First-principles data

| Compound | Symmetry | Case | Functional | Remark | Result |
|---|---|---|---|---|---|
| Zn2YGe2 | P-3m1 | - | MACE-MPA-0 (machine-learned potential) | - | elastic modulus C44 10.50 GPa; VRH Poisson's ratio 0.355; longitudinal acoustic velocity (polycrystalline average) 4.171 km s⁻¹; shear sound speed (polycrystalline) 1.976 km s⁻¹; elastic Debye temperature θD 240.2 K |
| Mn4TiSc | F-43m | -1% biaxial strain parallel to (111) | PBEsol+DMFT | - | largest local d moment surviving at long times in the paramagnet 0.669 μ_B; largest unscreened (instantaneous) d-shell local moment 2.124 μ_B; QP mass enhancement 1.610 |
| Ta2SrO6 | P4/mmm | - | PBEsol | without LO-TO splitting | maximum zone-center phonon frequency (no LO-TO splitting) 899 cm^-1 |
| CdZnSeTe | R3m | on the lattice of HgZnSeTe | mBEEF | - | calculated Eg (direct) 0.581 eV |